Within r2SCAN+rVV10//rev-vdW-DF2, the reaction RhCp(CO)2* → Rh(cyclo[CCHCHCHCH])(CO)2* + H* on Rh(111) precovered with 12.7 H per nm² (1.57 nm² surface supercell) (remark: the same calculation in rev-vdW-DF2 missed its lab check on clean surfaces' barriers; the slab's lower magnetic state isn't used) is found to have an activation energy from the adsorbed reactant of 1.28 eV, a transition-state energy referenced to the vapour-phase reactant of -1.75 eV and a change in transition-state energy from the clean surface, with both energies relative to the gas of 1.45 eV. Within r2SCAN+rVV10//rev-vdW-DF2, the splitting of CH3CCHCCH* into CH3CCH* and CHC* on the NiSi2(111) surface with silicon as the outermost layer (remark: the same calculation in rev-vdW-DF2 missed its lab check) is found to have an activation energy from the adsorbed reactant of 2.10 eV. Within RPBE//rev-vdW-DF2, the reaction Sc(Me-amd)Cp2* → Sc(cyclo[CCHCHCHCH])(Me-amd)(Cp)* + H* on Al/Sc-terminated Al3Sc(111) (Me-amd: N,N'-dimethylacetamidinate) (remark: a lower path, on which other bonds change too, may exist; the reactant is unbound in this method, so this means little) is found to have an activation energy from the adsorbed reactant of 1.38 eV. Within rev-vdW-DF2, the reaction Al(N(CH3)2)(CH3)* → Al(CH3)* + N(CH3)2* on Mo(111) (remark: this method missed its lab check) is found to have an activation energy from the adsorbed reactant of 0.46 eV. CoCl2* → CoCl* + Cl* on Co/Si-terminated CoSi(100) was studied in rev-vdW-DF2 (remark: this method missed its lab check), where its activation energy from the adsorbed reactant equals 0.65 eV and its transition-state energy referenced to the vapour-phase reactant equals -3.33 eV. the reaction cyclo[CH(SiI3)CHCHCHCH]* → cyclo[CH(SiI2)CHCHCHCH]* + I* on Ru/Si-terminated CsCl-type RuSi(110) was studied in RPBE//rev-vdW-DF2, where its activation energy from the adsorbed reactant equals 0.83 eV and its transition-state energy referenced to the vapour-phase reactant equals 0.87 eV. the decomposition of surface-bound CH2CHCH to surface-bound CHCHCH and hydrogen adatom on Ni(111) was studied in rev-vdW-DF2 (remark: this method missed its lab check), where its activation energy from the adsorbed reactant equals 0.45 eV. Within rev-vdW-DF2, the reaction Al(Me-amd)Cl2* → Al(Me-amd)Cl* + Cl* on Al-terminated θ-CuAl2(001) (Me-amd: N,N'-dimethylacetamidinate) (remark: this method missed its lab check) is found to have an activation energy from the adsorbed reactant of 0.40 eV and a transition-state energy referenced to the vapour-phase reactant of -1.50 eV. Within r2SCAN+rVV10//rev-vdW-DF2, the reaction CCCC* → 2 C2* on Si-terminated NbSi2(10-12) (remark: the same calculation in rev-vdW-DF2 missed its lab check) is found to have an activation energy from the adsorbed reactant of 1.47 eV. CH3C(C)CH3* → CH3C(C)CH2* + H* on Al/Co-terminated CoAl(110) was studied in optB88-vdW//rev-vdW-DF2 (remark: the same calculation in rev-vdW-DF2 missed its lab check), where its activation energy from the adsorbed reactant equals 1.07 eV. Within rev-vdW-DF2, the reaction Al(N(CH3)2)F* → AlF* + N(CH3)2* on Al-terminated Al3Ti(110) (remark: this method missed its lab check) is found to have an activation energy from the adsorbed reactant of 0.94 eV. SiH2CH2CHCH2* dissociation into CH2CHCH2* and SiH2* on the Ni/Si-terminated NiSi(111) surface was studied in RPBE//rev-vdW-DF2, where its activation energy from the adsorbed reactant equals 1.03 eV. the reaction Al(C2H5)2(Cp)* → Al(C2H5)2* + (Cp)* on Al-terminated Al3Ta(110) was studied in rev-vdW-DF2 (remark: this method missed its lab check), where its activation energy from the adsorbed reactant equals 0.17 eV and its transition-state energy referenced to the vapour-phase reactant equals -0.72 eV. Within RPBE//rev-vdW-DF2, the elementary step SiH3N(CH3)2* + * → N(CH3)2* + SiH3* on tetragonal MoSi2(112) with Si termination is found to have an activation energy from the adsorbed reactant of 0.41 eV and a transition-state energy referenced to the vapour-phase reactant of 0.19 eV. Within rev-vdW-DF2, CH3C(CH3)O* dissociation into CH3CCH3* and O* on the Si-terminated C49-TiSi2(021) surface (a < c < b) (remark: this method missed its lab check; the surface itself rearranges) is found to have an activation energy from the adsorbed reactant of 0.53 eV. the reaction Ti(N(CH3)2)2(NH2)* → Ti(N(CH3)2)2* + NH2* on N/Ti-terminated TiN(100) was studied in rev-vdW-DF2 (remark: this method missed its lab check), where its activation energy from the adsorbed reactant equals 1.40 eV. the reaction Ti(CH3C(CH2)CH3)(N(CH3)2)2Cl* → Ti(N(CH3)2)2Cl* + CH3C(CH2)CH3* on Al-terminated γ-TiAl(110) was studied in optB88-vdW//rev-vdW-DF2 (remark: the same calculation in rev-vdW-DF2 missed its lab check; the program warned about an electronic state), where its activation energy from the adsorbed reactant equals 0.55 eV. Within rev-vdW-DF2, the reaction Al(N(CH3)2)(EtCp)* → Al(EtCp)* + N(CH3)2* on Al/Ir-terminated IrAl(110) (remark: this method missed its lab check; the barrier may be far too high, as the path may not begin at the reactant's lowest pose) is found to have an activation energy from the adsorbed reactant of 1.06 eV. the decomposition of surface-bound CHNC(CH3)NC to surface-bound CNC(CH3)NC and hydrogen adatom on Ru(0001) was studied in rev-vdW-DF2 (remark: this method missed its lab check), where its activation energy from the adsorbed reactant equals 0.38 eV. the reaction SiIN(CH3)2* → SiN(CH3)2* + I* on Si-terminated TiSi(210) (axes b < c < a) was studied in rev-vdW-DF2 (remark: this method missed its lab check), where its activation energy from the adsorbed reactant equals 0.03 eV. Within rev-vdW-DF2, the reaction chain-C6* → CCCCC* + C* on Al/Rh-terminated RhAl(110) (chain-C6: a chain of bare carbon atoms) (remark: this method missed its lab check) is found to have an activation energy from the adsorbed reactant of 2.46 eV. Within rev-vdW-DF2, the reaction Si(CH3)(N(C(CH3)(NCH(CH3)2))(CH(CH3)2))* → SiN(C(CH3)(NCH(CH3)2))(CH(CH3)2)* + CH3* on Cu(111) (remark: this method missed its lab check) is found to have an activation energy from the adsorbed reactant of 1.23 eV. Within r2SCAN+rVV10//rev-vdW-DF2, AlH(CH3)2Cl* → Al(CH3)2Cl* + H* on Al/Ni-terminated NiAl(110) (remark: the same calculation in rev-vdW-DF2 missed its lab check; the saddle is mainly another motion than the bond's breaking) is found to have an activation energy from the adsorbed reactant of 0.04 eV. Within optB88-vdW//rev-vdW-DF2, the elementary step CH3NCH* → CH3NC* + H* on β-Mo2N(001) (Mo/N termination) (remark: the same calculation in rev-vdW-DF2 missed its lab check) is found to have an activation energy from the adsorbed reactant of 0.57 eV. the formation of Ir* and Cl* from IrCl* on the Ir(111) surface with I preadsorbed at an areal density of 5.8 nm⁻² (1.03 nm² surface supercell) was studied in rev-vdW-DF2 (remark: this method missed its lab check on clean surfaces' barriers), where its activation energy from the adsorbed reactant equals 0.47 eV, its E_a of the reverse step, with the products adsorbed apart as the reference equals 0.77 eV and its change in transition-state energy from the clean surface, with both energies relative to the gas equals -0.35 eV. C2H5* → C2H4* + H* on the Si-terminated Mo3Si(110) surface was studied in optB88-vdW//rev-vdW-DF2 (remark: the same calculation in rev-vdW-DF2 missed its lab check), where its activation energy from the adsorbed reactant equals 1.23 eV. the reaction Ta(HBr)(NH)Br3* → Ta(NH)Br3* + HBr* on N-terminated ε-TaN(10-11) was studied in r2SCAN+rVV10//rev-vdW-DF2 (remark: the same calculation in rev-vdW-DF2 missed its lab check), where its activation energy from the adsorbed reactant equals 0.13 eV. the reaction C2H2* → CHC* + H* on Si-terminated tetragonal WSi2(112) was studied in r2SCAN+rVV10//rev-vdW-DF2 (remark: the same calculation in rev-vdW-DF2 missed its lab check), where its activation energy from the adsorbed reactant equals 0.96 eV and its transition-state energy referenced to the vapour-phase reactant equals -1.60 eV. CH3OH* → CH2OH* + H* on the Si-terminated TaSi2(10-12) surface was studied in RPBE//rev-vdW-DF2, where its activation energy from the adsorbed reactant equals 1.35 eV and its transition-state energy referenced to the vapour-phase reactant equals 1.31 eV.